Computed values

The reaction O-H* + HfCp2Me2 → O-Hf(C5H5)2Me* + CH4 (HfCp2Me2 = bis(cyclopentadienyl)dimethylhafnium) at a full inhibitor layer of bis(dimethylamino)dimethylsilane (bound by SiMe2(NMe2)2 + H* → SiC4H12N* + C2H7N; 2.1 per nm²), less one molecule per cell, on amorphous SiO2 with 4.1 OH per nm² (1.45 nm² cell, gas at 10 Pa) was studied in transition-state theory on rev-vdW-DF2//r2SCAN+rVV10 (remark: not checked against measurements; one patch of a glass that a learned potential made; the reference layer relaxed to a lower form; the slab has a lower form; with estimated vibrations), where its base-10 logarithm of the per-site net rate in s⁻¹ at 150 °C, assuming no competing reactions equals -3.1, its base-10 logarithm of the per-site net rate in s⁻¹ at 250 °C, assuming no competing reactions equals -2.9 and its base-10 logarithm of the per-site net rate in s⁻¹ at 350 °C, assuming no competing reactions equals -2.6.